Computed values

Within HSE06, Cd2Zn4STeSe4 (Cm) is found to have a formation enthalpy of -0.77 eV atom⁻¹.
Experiment gives ZnO (hexagonal, P63mc) a formation enthalpy of -348 kJ/mol, or -1.8 eV/atom (293 K). Within HSE06, ZnO (zinc oxide) (Pbca) is found to have a formation enthalpy of -1.51 eV atom⁻¹.
Ca2Zn3Ge (calcium zinc germanide) (Pmc21) was studied in PET-OMAD-S (machine-learned potential), where its formation enthalpy equals -0.42 eV atom⁻¹.
Hg3SSe2 (Cc) was studied in PBEsol, where its formation enthalpy equals -0.19 eV atom⁻¹.
Within LDA, Ba5Se4Te (Immm) (remark: doubtful: it includes the strain energy of another functional's geometry) is found to have a formation enthalpy of -2.14 eV atom⁻¹.
HfV2Ga4 (I4/mmm) was studied in PBEsol, where its formation enthalpy equals -0.41 eV atom⁻¹.
Ru2PtCuAl2 intermetallic (P4/mmm) was studied in HSE06 (remark: doubtful: it includes the strain energy of another functional's geometry), where its formation enthalpy equals -0.50 eV atom⁻¹.
NaMg2AlS4 (sodium magnesium aluminum sulfide) (I-42m) was studied in r2SCAN+rVV10, where its formation enthalpy equals -1.57 eV atom⁻¹.
Na2LiNb3Rh3In3 (Imm2) was studied in BLYP (remark: doubtful: it includes the strain energy of another functional's geometry), where its formation enthalpy equals -0.09 eV atom⁻¹.
Within MS-PBEl, Rb3Na2AuSb2 (rubidium sodium gold antimonide) (R-3m) (remark: doubtful: it includes the strain energy of another functional's geometry) is found to have a formation enthalpy of -0.45 eV atom⁻¹.
WReS2Te2 (Cm) was studied in PET-OMat-S (machine-learned potential) (remark: doubtful: it includes the strain energy of another functional's geometry), where its formation enthalpy equals -0.29 eV atom⁻¹.
Within HSE06, Mg6Bi2N (Fm-3m) (remark: doubtful: it includes the strain energy of another functional's geometry) is found to have a formation enthalpy of -0.35 eV atom⁻¹.